Calculations on PrOF (R-3m) with DFT-HSE06 (remark: 4f levels left out) yield a computed smallest valence-to-conduction band separation at the same k-point of 5.92 eV. Calculations on ScCuSrSeS2 (Cmcm) with DFT-HSE06 yield a computed smallest valence-to-conduction band separation at the same k-point of 1.87 eV and a computed band-gap energy (incl. SOC) of 1.70 eV. With DFT-HSE06, we obtain for SrBaSbI (R3m) a computed smallest valence-to-conduction band separation at the same k-point of 1.93 eV, a computed band-gap energy (incl. SOC) of 1.61 eV and a computed SOC-corrected minimum direct gap of 1.88 eV. In experiments on CuYO2 (phase not stated), the optical gap is 3.5 eV. Calculations on 3R-CuYO2 with DFT-HSE06 yield a computed smallest valence-to-conduction band separation at the same k-point of 4.01 eV and a computed band-gap energy (incl. SOC) of 3.89 eV. With DFT-HSE06, we obtain for K2NiWO10P2 (P41212) a computed smallest valence-to-conduction band separation at the same k-point of 4.41 eV and a computed band-gap energy (incl. SOC) of 4.28 eV. Calculations on IrCdBiO6 (P-31c) with DFT-HSE06 yield a computed smallest valence-to-conduction band separation at the same k-point of 0.89 eV. Calculations on AlCuLa2Se5 (Cmc21) with DFT-HSE06 yield a computed smallest valence-to-conduction band separation at the same k-point of 1.71 eV and a computed band-gap energy (incl. SOC) of 1.51 eV. With DFT-HSE06, we obtain for C6H8Cl2N4S2 (P21/c) a computed smallest valence-to-conduction band separation at the same k-point of 3.73 eV and a computed band-gap energy (incl. SOC) of 3.51 eV.